Crystal & Space group & System & Theory & Remark & Result \\
\hline
PdSe & P42/mmc & As substituting for Se, 2.78% As & MS-B86bl & - & density of states within about 0.4 eV of the Fermi level 0.414 states/eV per atom \\
Ti3C2O & C2/m & - & HSE06 & - & density of states within about 0.4 eV of the Fermi level 0.259 states/eV per atom \\
CuInCr4S8 & F-43m & P substituting for S (next to 3 Cr and 1 In), 1 in 16 & PBEsol & doubtful: the moment doesn't fit the electron count, so bands are partly filled on this k-mesh & density of states within about 0.4 eV of the Fermi level 0.256 states/eV per atom; spin polarisation near the Fermi level 72.17 %; net spin moment of the cell 22.76 μB; largest spin moment on one atom 2.737 μB \\
Ir7 Ru1 & #225 & neutral Ru monovacancy (V(Ru)), 32 atoms/cell & OFR2 & - & density of states within about 0.4 eV of the Fermi level 0.932 states/eV per atom \\
Fe9 La1 Y2 & #166 & neutral Fe monovacancy (V(Fe)) (site 1 of 3), 36 atoms/cell & PBEsol & - & density of states within about 0.4 eV of the Fermi level 1.153 states/eV per atom; spin polarisation near the Fermi level -25.50 %; net spin moment of the cell 45.76 μB; largest spin moment on one atom 2.235 μB \\
L12 Fe3Pt & Pm-3m & Au substituting for Fe, 1 in 24 & PBEsol & - & density of states within about 0.4 eV of the Fermi level 1.198 states/eV per atom; spin polarisation near the Fermi level -28.65 %; largest spin moment on one atom 2.732 μB \\
In3 Ti5 & #193 & - & r2SCAN & - & density of states within about 0.4 eV of the Fermi level 1.077 states/eV per atom \\
MgPd4Zn2Ga & P4/mmm & neutral Ga vacancy, 32-atom cell & HSE06 & - & density of states within about 0.4 eV of the Fermi level 0.212 states/eV per atom \\